Simulation summary

4H-SiC (P63mc), started as P63mc (form 1) | r2SCAN (remark: doubtful: it includes the strain energy of another functional's geometry) | energy relative to the R3m structure 0.18 meV/atom